Calculated properties

HSE06 run on monoclinic In5Ga2AsSb6 (No. 8) finished: formation energy = -0.23 eV/atom
r²SCAN+rVV10 run on hexagonal Hf4GaGeC2 (No. 187) (remark: doubtful: it includes the strain energy of another functional's geometry) finished: formation energy = -0.91 eV/atom
MACE-MPA-0 (machine-learned potential) run on monoclinic Ge4Sb2Te5Se (No. 6) (remark: doubtful: it includes the strain energy of another functional's geometry) finished: formation energy = -0.04 eV/atom
r2SCAN run on tetragonal Nb2Ir6Al3Si (No. 107) finished: formation energy = -0.90 eV/atom
LAK run on tetragonal Na2AgCl3 (No. 139) (remark: doubtful: it includes the strain energy of another functional's geometry) finished: formation energy = -1.74 eV/atom
MACE-MPA-0 (machine-learned potential) run on monoclinic Na2IrO4 (No. 12) finished: formation energy = -1.27 eV/atom
r2SCAN run on Cs3NaAu2As2 (Pm) finished: formation energy = -0.57 eV/atom
r2SCAN run on orthorhombic Pt3ZnSb2 (No. 63) finished: formation energy = -0.47 eV/atom